Simulation summary

r2SCAN+rVV10 gives Pr2Tb3Ga4 in Pnma an E_f of -0.68 eV/atom. r2SCAN+rVV10 predicts that HfTaFe4 in P-3m1 has an E_f of -0.16 eV/atom.